Formula & System & Functional & Remark & Result \\
\hline
α-quartz SiO2(0001) with 9.7 F per nm² & etch step (*O)SiF3 + H2O(g) → *OH + SiF3(OH)(g) (H2O breaking the last Si-O back bond; once the site has reacted with 1 HF), 1.44 nm² cell & transition-state theory on r²SCAN+rVV10 & this method missed its lab check on barriers & common logarithm of the rate in s⁻¹ per empty site for crossing the barrier from the gas at 1 Torr and 25 °C -10.9; common logarithm of the rate in s⁻¹ per empty site for crossing the barrier from the gas at 1 Torr and 250 °C -5.6; common logarithm of the rate in s⁻¹ per empty site for crossing the barrier from the gas at 1 Torr and 600 °C -2.7; log₁₀[k(25 °C)/s⁻¹] for reaction from the adsorbed complex -6.2; log₁₀[k(250 °C)/s⁻¹] for reaction from the adsorbed complex 1.1; log₁₀[k(600 °C)/s⁻¹] for reaction from the adsorbed complex 4.9 \\
β-Si3N4(0001) with 6.0 Cl and 6.0 NH per nm² & etch step (*N)SiCl3 + HCl(g) → *NH + SiCl4(g) (HCl breaking the last Si-N back bond; once the site has reacted with 2 HCl), 1.50 nm² cell & transition-state theory on r²SCAN+rVV10 & this method missed its lab check on barriers; includes the strain of a crowded layer & common logarithm of the rate in s⁻¹ per empty site for crossing the barrier from the gas at 1 Torr and 25 °C -16.6; common logarithm of the rate in s⁻¹ per empty site for crossing the barrier from the gas at 1 Torr and 250 °C -8.5; common logarithm of the rate in s⁻¹ per empty site for crossing the barrier from the gas at 1 Torr and 600 °C -4.1; log₁₀[k(25 °C)/s⁻¹] for reaction from the adsorbed complex -10.2; log₁₀[k(250 °C)/s⁻¹] for reaction from the adsorbed complex -1.3 \\